Ga8Al2N4As5P (Pm)
functional: HSE06 hybrid DFT
remark: doubtful: it includes the strain energy of another functional's geometry
energy relative to the composition-weighted average of Ga<sub>4</sub>AlN<sub>2</sub>P<sub>3</sub> and Ga<sub>4</sub>AlN<sub>2</sub>As<sub>3</sub> in their R3m forms: 3.572 meV/atom